Calculated properties

At the PET-OMat-S (machine-learned potential) level, NiZn$_{2}$Si (I$\bar{4}$m2) shows a shear modulus (Hill average) of 19.38 GPa, a Young's modulus (Hill average) of 55.04 GPa, an elastic constant C11 of 179.0 GPa, an elastic constant C12 of 88.87 GPa, an elastic constant C13 of 79.57 GPa and an elastic constant C33 of 178.1 GPa.
At the r2SCAN level, CsKLi2Sn2S4 (Cm) shows a hole mass (harmonic mean over directions) of 1.442 m_e and a highest zone-centre vibration of the computed cell of 453.5 cm⁻¹.